First-principles data

crystal & system & theory & remark & net s spin on the atom (in its PAW sphere) [electrons] & net p spin on the atom (in its PAW sphere) [electrons] \\
\hline
amorphous In-Zn mixed oxide with a molar In-to-Zn ratio of 1:2 & O atom (neighbours Zn at 2.00 Å (which has 4 O), Zn at 2.04 Å (5 O), In at 2.10 Å (4 O), In at 2.24 Å (6 O); H at 2.29 Å; 2.29 Å from the defect) at an O vacancy holding two H (charge +1; as two H on metals; the missing O was bonded to 2 In and 2 Zn; nearest metals Zn at 1.9 Å, In at 2.1 Å, In at 2.3 Å, Zn at 3.0 Å and Zn at 3.4 Å) & r²SCAN & a learned potential made the glass; this form is never the stable one in HSE06 & 0.005 & 0.101 \\
amorphous 1:3:2 indium-gallium-zinc oxide & O atom (neighbours Ga at 1.83 Å (which has 4 O), Zn at 1.89 Å (4 O), Zn at 1.91 Å (4 O); 2.87 Å from the defect) at an O vacancy (charge +1; the missing O was bonded to 2 Ga and 2 Zn; nearest metals Zn at 1.4 Å, Ga at 1.8 Å, Zn at 2.3 Å, Ga at 2.3 Å and Ga at 3.4 Å) & HSE06 on r²SCAN geometries & a learned potential made the glass; this form is never the stable one in HSE06 & 0.005 & 0.059 \\